HSE06 on r²SCAN+rVV10 geometries predicts that titanium-doped ZrO2 in the polar Pca2_1 phase, Ti on 9.38% of cation sites (no applied stress, one quasirandom Zr29Ti3O64 supercell, single-domain homogeneous reversal by way of the T phase (P4_2/nmc)) (remark: not checked against measurements) has a polarisation switching barrier of 33.1 meV per formula unit.
PBEsol predicts that bismuth-doped HfO2 in the polar Pca2_1 phase, Bi on 6.25% of cation sites with compensating V_O on 1.56% of O sites (no applied stress, one quasirandom Hf30Bi2O63 supercell, single-domain homogeneous reversal by way of the T phase (P4_2/nmc)) (remark: not checked against measurements; the tetragonal structure is distorted) has a polarisation switching barrier of 79.5 meV per formula unit, an energy difference between the reversed and initial states at fixed dopant positions of 42.6 meV per formula unit and a spontaneous polarisation along c, taken as half the switched charge of 48.5 μC cm⁻².
r²SCAN+rVV10 gives Si-doped polar orthorhombic (Pca2_1) ZrO2 with Si on 3.12% of the cation sites and uncompensated vacancies on 1.56% of the O sites (stress-free, one SQS (Zr31SiO63), homogeneous switching, polar layers become spacers and spacers become polar) (remark: not checked against measurements) a polarisation switching barrier of 38.2 meV per formula unit, an energy difference between the reversed and initial states at fixed dopant positions of 27.9 meV per formula unit and a spontaneous polarisation along c, taken as half the switched charge of 48.5 μC cm⁻².
r2SCAN gives polar orthorhombic (Pca21) HfO2 with Al on 6.25% of the cation sites and compensating vacancies on 1.56% of the O sites (stress-free, one quasi-random Hf30Al2O63 cell, uniform polarization reversal with oxygen crossing the cation planes, through Pbcm) (remark: not checked against measurements) a polarisation switching barrier of 168.6 meV per formula unit, an energy difference between the reversed and initial states at fixed dopant positions of 13.7 meV per formula unit and a spontaneous polarisation along c, taken as half the switched charge of 73.9 μC cm⁻².
r2SCAN predicts that wz-Ga0.75Sc0.25N with a cation-site Gd concentration of 16.7% (0 GPa, one Ga28Sc12Gd8N48 quasirandom supercell, spatially uniform +P to −P switching through P6_3/mmc) (remark: not checked against measurements) has a polarisation switching barrier of 190.2 meV per formula unit and an energy difference between the reversed and initial states at fixed dopant positions of -4.7 meV per formula unit.
r2SCAN gives erbium-doped ZrO2 in the polar Pca2_1 phase, Er on 6.25% of cation sites with compensating V_O on 1.56% of O sites (zero stress, single Zr30Er2O63 SQS, lowest-energy unconstrained switching path found, 32 f.u. reversed) (remark: not checked against measurements) a polarisation switching barrier of 27.5 meV per formula unit.
r2SCAN gives Hf0.5Zr0.5O2 (polar orthorhombic, No. 29) doped with Lu and Ta on 12.5% and 12.5% of the cation sites respectively (no applied stress, one quasirandom Hf12Zr12Lu4Ta4O64 supercell, single-domain homogeneous reversal by way of the T phase (P4_2/nmc)) (remark: not checked against measurements) a polarisation switching barrier of 49.6 meV per formula unit, an energy difference between the reversed and initial states at fixed dopant positions of -2.4 meV per formula unit and a spontaneous polarisation along c, taken as half the switched charge of 51.5 μC cm⁻².
HSE06 on r²SCAN+rVV10 geometries gives wz-AlN with a cation-site Ga concentration of 8.33% (0 GPa, one Al44Ga4N48 quasirandom supercell, spatially uniform +P to −P switching through P6_3/mmc) (remark: not checked against measurements) a polarisation switching barrier of 254.6 meV per formula unit.
r2SCAN predicts that aluminum-doped HfO2 in the polar Pca2_1 phase, Al on 18.8% of cation sites with compensating V_O on 4.69% of O sites (zero stress, single Hf26Al6O61 SQS, homogeneous polarization switching via Pbcm, O ions crossing the cation planes) (remark: not checked against measurements; the polar phase is strongly distorted) has a polarisation switching barrier of 171.1 meV per formula unit, an energy difference between the reversed and initial states at fixed dopant positions of -20.6 meV per formula unit and a spontaneous polarisation along c, taken as half the switched charge of 88.3 μC cm⁻².
r2SCAN predicts that polar orthorhombic (Pca21) Hf0.5Zr0.5O2 with Ga on 6.25% of the cation sites and compensating vacancies on 1.56% of the O sites ((111) film at +1% biaxial strain, one quasi-random Hf15Zr15Ga2O63 cell, uniform polarization reversal with the polar and spacer layers swapping roles) (remark: not checked against measurements) has a polarisation switching barrier of 39.5 meV per formula unit, an energy difference between the reversed and initial states at fixed dopant positions of 22.8 meV per formula unit and a spontaneous polarisation along c, taken as half the switched charge of 40.4 μC cm⁻².
PBEsol predicts that Ge-doped polar orthorhombic (Pca2_1) Hf0.5Zr0.5O2 with Ge on 6.25% of the cation sites and uncompensated vacancies on 3.12% of the O sites (stress-free, one SQS (Hf15Zr15Ge2O62), homogeneous switching, polar layers become spacers and spacers become polar) (remark: not checked against measurements) has a polarisation switching barrier of 56.5 meV per formula unit, an energy difference between the reversed and initial states at fixed dopant positions of 38.9 meV per formula unit and a spontaneous polarisation along c, taken as half the switched charge of 44.5 μC cm⁻².
r²SCAN+rVV10 predicts that wz-GaN with a cation-site Sc concentration of 66.7% (zero stress, single Sc32Ga16N48 SQS, lowest-energy unconstrained switching path found, 48 f.u. reversed) (remark: not checked against measurements) has a polarisation switching barrier of 6.3 meV per formula unit.
HSE06 on r²SCAN+rVV10 geometries gives polar orthorhombic (Pca2_1) Hf0.5Zr0.5O2, La on 3.12% of cation sites, Sc on 3.12% of cation sites, compensating O vacancies on 1.56% of O sites (zero stress, single Hf15Zr15LaScO63 SQS, lowest-energy unconstrained switching path found, 32 f.u. reversed) (remark: not checked against measurements) a polarisation switching barrier of 33.8 meV per formula unit.
HSE06 on r²SCAN+rVV10 geometries gives yttrium-doped Hf0.5Zr0.5O2 in the polar Pca2_1 phase, Y on 6.25% of cation sites with compensating V_O on 1.56% of O sites (film orientation (111), biaxial strain -3%, one Hf15Zr15Y2O63 SQS, switching path: uniform, polar ↔ spacer layer swap) (remark: not checked against measurements) a polarisation switching barrier of 30.6 meV per formula unit.
r2SCAN gives ZrO2 (polar orthorhombic, No. 29) doped with Nb on 12.5% of cation sites and N on 6.25% of anion sites (stress-free, one SQS (Zr28Nb4O60N4), homogeneous switching, polar layers become spacers and spacers become polar) (remark: not checked against measurements) a polarisation switching barrier of 55.6 meV per formula unit, an energy difference between the reversed and initial states at fixed dopant positions of 29.9 meV per formula unit and a spontaneous polarisation along c, taken as half the switched charge of 53.4 μC cm⁻².
r2SCAN gives polar orthorhombic (Pca21) HfO2 with Ca on 6.25% of the cation sites and Mo on 6.25% of the cation sites (stress-free, one quasi-random Hf28Ca2Mo2O64 cell, uniform polarization reversal with oxygen crossing the cation planes, through Pbcm) (remark: not checked against measurements) a polarisation switching barrier of 157.6 meV per formula unit, an energy difference between the reversed and initial states at fixed dopant positions of 3.0 meV per formula unit and a spontaneous polarisation along c, taken as half the switched charge of 69.9 μC cm⁻².
LDA predicts that polar orthorhombic (Pca21) HfO2 with Ta on 6.25% of the cation sites and N on 3.12% of the anion sites (stress-free, one quasi-random Hf30Ta2O62N2 cell, lowest unconstrained path found for polarization reversal in 32 formula units) (remark: not checked against measurements) has a polarisation switching barrier of 59.7 meV per formula unit.
LDA predicts that cerium-doped HfO2 in the polar Pca2_1 phase, Ce on 6.25% of cation sites ((111) film with εxx = εyy = +1% in the film plane, one Hf30Ce2O64 SQS supercell, all polar units switched together via the tetragonal phase) (remark: not checked against measurements) has a polarisation switching barrier of 59.3 meV per formula unit, an energy difference between the reversed and initial states at fixed dopant positions of 0.1 meV per formula unit and a spontaneous polarisation along c, taken as half the switched charge of 51.9 μC cm⁻².
r2SCAN gives wurtzite GaN with 8.33% Sr and 8.33% Sn on the cation sublattice (zero stress, single Ga40Sr4Sn4N48 SQS, lowest-energy unconstrained switching path found, 48 f.u. reversed) (remark: not checked against measurements) a polarisation switching barrier of 88.8 meV per formula unit.
RPA@r²SCAN on r²SCAN+rVV10 geometries predicts that wurtzite AlN ((0001) film at -3% biaxial strain, uniform polarization reversal through the layered hexagonal structure) (remark: not checked against measurements) has a polarisation switching barrier of 699.9 meV per formula unit.
PBEsol predicts that wurtzite AlN:Hf with 18.8% cation-site substitution and 6.25% of cation sites vacant for charge compensation (zero stress, single Al36Hf9N48 SQS, lowest-energy unconstrained switching path found, 48 f.u. reversed) (remark: not checked against measurements) has a polarisation switching barrier of 52.4 meV per formula unit.
r2SCAN predicts that wz-Al0.75Sc0.25N with a cation-site Y concentration of 8.33% ((0001) film with εxx = εyy = +1% in the film plane, one Al32Sc12Y4N48 SQS supercell, all dipoles reversed together via the layered hexagonal structure) (remark: not checked against measurements) has a polarisation switching barrier of 223.3 meV per formula unit and an energy difference between the reversed and initial states at fixed dopant positions of 13.7 meV per formula unit.
PBEsol predicts that polar orthorhombic (Pca21) HfO2 with Ba on 3.12% of the cation sites and compensating vacancies on 1.56% of the O sites ((111) film at 0% biaxial strain, one quasi-random Hf31BaO63 cell, uniform polarization reversal through the tetragonal structure) (remark: not checked against measurements; the tetragonal structure is distorted) has a polarisation switching barrier of 70.9 meV per formula unit, an energy difference between the reversed and initial states at fixed dopant positions of 48.1 meV per formula unit and a spontaneous polarisation along c, taken as half the switched charge of 49.4 μC cm⁻².
r²SCAN+rVV10 predicts that indium-doped ZrO2 in the polar Pca2_1 phase, In on 6.25% of cation sites with compensating V_O on 1.56% of O sites (stress-free, one SQS (Zr30In2O63), homogeneous switching, polar layers become spacers and spacers become polar) (remark: not checked against measurements) has a polarisation switching barrier of 35.4 meV per formula unit, an energy difference between the reversed and initial states at fixed dopant positions of 9.4 meV per formula unit and a spontaneous polarisation along c, taken as half the switched charge of 49.6 μC cm⁻².